First-principles data

Ca2Pd3Cu in R-3m, (20-25) surface by r2SCAN+rVV10 -> electron work function 3.31 eV
rhombohedral Rh4Ti3Li(01-18) slab in R-3m by r²SCAN -> electron work function 4.37 eV
tetragonal Cu4Hf3(107) slab in I4/mmm by r²SCAN -> electron work function 4.15 eV
orthorhombic Cr2MoC(130) slab in Cmcm, spin polarization neglected by r²SCAN -> electron work function 4.73 eV